{"compound": "Mg5 O6 Zn1", "space_group": "P2/m", "system": "-3.6% strain applied along the [001] axis", "method": "SevenNet-l3i5 (machine-learned potential)", "strain energy E_s [meV/atom]": 10.16, "σ (uniaxial, tension positive) [GPa]": -9.205}
{"compound": "Sn7Si5", "space_group": "P3m1", "system": "-3% biaxial strain in the (0001) plane", "method": "GFN1-xTB (tight binding)", "strain energy E_s [meV/atom]": 12.29, "mean in-plane stress (negative in compression) [GPa]": -2.202}
{"compound": "rhombohedral barium titanate", "system": "biaxially strained by +2% in the (0001) plane, cell otherwise fixed", "method": "rigid-ion Morse (force field)", "remark": "doubtful", "strain energy E_s [meV/atom]": 12.43, "mean in-plane stress (negative in compression) [GPa]": 7.413}
{"compound": "Cd3 S2 Te1", "space_group": "P3m1", "system": "-1% (0001) biaxial strain", "method": "DFT-PBE", "strain energy E_s [meV/atom]": 1.492, "mean in-plane stress (negative in compression) [GPa]": -0.811}
{"compound": "In3Sb3SeTe8", "space_group": "Cm", "system": "-0.8% biaxial strain in the (001) plane", "method": "PBE+D3(BJ)", "strain energy E_s [meV/atom]": 0.766, "mean in-plane stress (negative in compression) [GPa]": -0.507}
{"compound": "4H-silicon carbide", "space_group": "P6₃mc", "system": "+1.5% (0001) biaxial strain", "method": "PET-OMat-S (machine-learned potential)", "strain energy E_s [meV/atom]": 8.224, "mean in-plane stress (negative in compression) [GPa]": 8.099}
{"compound": "Cd1 Se2 Te2 Zn3", "space_group": "Pm", "system": "-1.2% (001) biaxial strain", "method": "DFT-PBEsol", "strain energy E_s [meV/atom]": 2.502, "mean in-plane stress (negative in compression) [GPa]": -1.132}
{"compound": "silica", "space_group": "I-4", "system": "-1.5% (110) biaxial strain", "method": "non-SCC DFTB (tight binding)", "remark": "doubtful", "strain energy E_s [meV/atom]": 1.376, "mean in-plane stress (negative in compression) [GPa]": -0.949}
{"compound": "Al1 As2 Ga2 Sb1", "space_group": "Cm", "system": "-2.25% uniaxial deformation along [001], cell otherwise fixed", "method": "DFT-PBE", "strain energy E_s [meV/atom]": 4.242, "σ (uniaxial, tension positive) [GPa]": -2.127}
{"compound": "L12 FePd₃", "space_group": "Pm-3m", "system": "biaxially strained by +2.4% in the (110) plane, cell otherwise fixed", "method": "MEAM (force field)", "strain energy E_s [meV/atom]": 18.31, "mean in-plane stress (negative in compression) [GPa]": 8.016}
{"compound": "Si4 Ti1 Zr1", "space_group": "Pmmn", "system": "biaxially strained by +3% in the (010) plane, cell otherwise fixed", "method": "SevenNet-0 (machine-learned potential)", "strain energy E_s [meV/atom]": 22.04, "mean in-plane stress (negative in compression) [GPa]": 7.136}
{"compound": "Co3 N1 V1", "space_group": "Pm-3m", "system": "+1% (001) biaxial strain", "method": "PET-OMat-S (machine-learned potential)", "strain energy E_s [meV/atom]": 2.924, "mean in-plane stress (negative in compression) [GPa]": 4.290}
{"compound": "ZnWO4", "space_group": "P2/c", "system": "-0.5% biaxial strain in the (001) plane", "method": "MACE-MPA-0 (machine-learned potential)", "strain energy E_s [meV/atom]": 0.394, "mean in-plane stress (negative in compression) [GPa]": -1.098}
{"compound": "BaZrTe6", "space_group": "Amm2", "system": "+0.75% biaxial strain in the (001) plane", "method": "PBE+D3(BJ)", "strain energy E_s [meV/atom]": 1.394, "mean in-plane stress (negative in compression) [GPa]": 0.873}
{"compound": "Fe1 Ni2 Pt1", "space_group": "Pmma", "system": "-1.2% strain applied along the [100] axis", "method": "EAM (force field)", "strain energy E_s [meV/atom]": 0.788, "σ (uniaxial, tension positive) [GPa]": -1.878}
{"compound": "Al2 Nb1 Ru3", "space_group": "Cmmm", "system": "+3.6% uniaxial deformation along [001], cell otherwise fixed", "method": "MACE-MPA-0 (machine-learned potential)", "strain energy E_s [meV/atom]": 22.64, "σ (uniaxial, tension positive) [GPa]": 13.24}
{"compound": "Al3AsSb2", "space_group": "P-4m2", "system": "+2.25% uniaxial strain along [001], other dimensions held", "method": "PET-OMat-S (machine-learned potential)", "strain energy E_s [meV/atom]": 3.565, "σ (uniaxial, tension positive) [GPa]": 1.806}
{"compound": "Ga2 In1 O6 Sc1", "space_group": "R3", "system": "biaxially strained by -1.5% in the (0001) plane, cell otherwise fixed", "method": "PET-OMAD-S (machine-learned potential)", "strain energy E_s [meV/atom]": 7.520, "mean in-plane stress (negative in compression) [GPa]": -7.683}
{"compound": "Al3 Cu1 Ir1", "space_group": "P3m1", "system": "-1.2% (10-10) biaxial strain", "method": "PET-MAD-S 1.6 (machine-learned potential)", "strain energy E_s [meV/atom]": 3.785, "mean in-plane stress (negative in compression) [GPa]": -3.423}
{"compound": "Cu2 O2 Pb1", "space_group": "C2/c", "system": "-2.25% (010) biaxial strain", "method": "DFT (LDA)", "strain energy E_s [meV/atom]": 4.314, "mean in-plane stress (negative in compression) [GPa]": -2.233}
{"compound": "niningerite (magnesium sulfide)", "system": "-0.5% strain applied along the [001] axis", "method": "RPBE", "strain energy E_s [meV/atom]": 0.202, "σ (uniaxial, tension positive) [GPa]": -0.574}
{"compound": "Al4 Ga1 P5", "space_group": "I-4m2", "system": "biaxially strained by +1% in the (001) plane, cell otherwise fixed", "method": "AM05", "strain energy E_s [meV/atom]": 2.397, "mean in-plane stress (negative in compression) [GPa]": 1.813}
{"compound": "Ba2 O6 Sn1 Ti1", "space_group": "P4/mmm", "system": "-0.75% (001) biaxial strain", "method": "PET-OMat-S (machine-learned potential)", "strain energy E_s [meV/atom]": 1.431, "mean in-plane stress (negative in compression) [GPa]": -2.234}
{"compound": "K1 La1 O6 Sn2", "space_group": "P4/mmm", "system": "+1.5% (110) biaxial strain", "method": "BLYP+D3(BJ)", "strain energy E_s [meV/atom]": 5.422, "mean in-plane stress (negative in compression) [GPa]": 4.043}
{"compound": "Nb4 Ru8 Ta1 Ti3", "space_group": "P4mm", "system": "-0.5% (100) biaxial strain", "method": "DFT-PBE", "remark": "doubtful", "strain energy E_s [meV/atom]": 1.186}
{"compound": "Ta2NS", "space_group": "Amm2", "system": "+1.2% uniaxial strain along [010]", "method": "PET-OMAD-S (machine-learned potential)", "strain energy E_s [meV/atom]": 1.214, "σ (uniaxial, tension positive) [GPa]": 2.463}
{"compound": "SnGe3O8", "space_group": "P2", "system": "+1% uniaxial strain along [001]", "method": "PET-OMat-S (machine-learned potential)", "strain energy E_s [meV/atom]": 0.881, "σ (uniaxial, tension positive) [GPa]": 2.768}
{"compound": "Hf4S7Se", "space_group": "P3m1", "system": "-1.5% biaxial strain in the (0001) plane", "method": "MACE-MPA-0+D3(BJ) (machine-learned potential)", "strain energy E_s [meV/atom]": 5.582, "mean in-plane stress (negative in compression) [GPa]": -2.803}
{"compound": "TaWSe4", "space_group": "Pmmn", "system": "+1% uniaxial strain along [001]", "method": "PBE+D3(BJ)", "strain energy E_s [meV/atom]": 0.984, "σ (uniaxial, tension positive) [GPa]": 1.494}
{"compound": "Ag7 Li1", "space_group": "Fm-3m", "system": "[001], [110] shear strain component = +1.5%", "method": "MACE-MPA-0 (machine-learned potential)", "strain energy E_s [meV/atom]": 0.499, "tangential stress [GPa]": 0.603}
{"compound": "TaW3S6Te2", "space_group": "P-6m2", "system": "+1.5% biaxial strain in the (0001) plane", "method": "PBE+D3(BJ)", "strain energy E_s [meV/atom]": 6.228, "mean in-plane stress (negative in compression) [GPa]": 3.623}
{"compound": "Mg1 O10 Sn4 Zn1", "space_group": "Amm2", "system": "-1% (001) biaxial strain", "method": "DFT (r2SCAN)", "strain energy E_s [meV/atom]": 2.486, "mean in-plane stress (negative in compression) [GPa]": -2.842}